{"compound": "wurtzite GaN", "space_group": "P63mc", "system": "B on Ga's site next to Mn on Ga's site, in its lowest form at each charge", "method": "DFT (r2SCAN)", "remark": "not checked against measurements", "relaxation volume in charge state -1 with the Fermi level at the valence band maximum [Å^3]": -9.4, "trace of the relaxation volume tensor for q = -1, EF at the CBM [Å^3]": -15.2, "formation energy shift per percent of tensile biaxial (001) strain, q = -1, at EF = EV [meV/%]": 196, "rate of change of the formation energy with uniaxial-stress tensile strain along [100], q = -1, Fermi energy at the valence band edge, lowest value over orientations [meV/%]": 44, "upper limit over orientations of the formation energy vs. tensile strain slope, uniaxial stress along [100], charge -1, Fermi energy at the valence band edge [meV/%]": 80}